Simulation summary

GGA-PBEsol gives Bi$_{2}$O$_{2}$Te (Fmmm, #69) a bulk modulus B$_{0}$ of 81 GPa.